DFT results

formula  symmetry  case  theory  bulk modulus [GPa]
orthorhombic Hf2V2FeRuNi2  #25  (1,1) superlattice  PET-OMat-S (machine-learned potential)  174
tetragonal ordered Zr0.5Ti0.5Al3  #107  (1,1) superlattice  EAM (force field)  70
tetragonal Hf2CrCd  #123  -  MACE-MPA-0 (machine-learned potential)  87
delta-AuSn  #194  -  PET-OMAD-S (machine-learned potential)  85
cubic Cr3Co  #223  -  MACE-MPA-0 (machine-learned potential)  153
Ag4SiGeS2Te4  Cm  1 + 1 superlattice  PET-OMat-S (machine-learned potential)  39
trigonal TaCoNiAl  #156  (3,3) superlattice  EAM (force field)  132
IrCo4  I4/m  -  SevenNet-l3i5 (machine-learned potential)  220
orthorhombic Cr2Ru3Rh3Zn4  #47  (1,1) superlattice  MACE-MPA-0 (machine-learned potential)  175
tetragonal BaPtGaSn2  #107  -  MACE-MPA-0 (machine-learned potential)  57
cubic NbVCr4  #216  (1,1) superlattice  SevenNet-l3i5 (machine-learned potential)  183
FeCo2Pt2Pd3  I4mm  1 + 1 superlattice  MACE-MPA-0 (machine-learned potential)  200
LaScAl4  Pmma  2 + 2 superlattice  DFT-r2SCAN  79
orthorhombic ordered Ca2Pt2Zn0.5Cd0.5  #47  (1,1) superlattice  PET-OMAD-S (machine-learned potential)  83
tetragonal NbRu2Zn  #123  -  PET-MAD-S 1.6 (machine-learned potential)  204
orthorhombic ordered NiZn0.5Hg0.5Ga  #47  (1,1) superlattice  PET-OMat-S (machine-learned potential)  93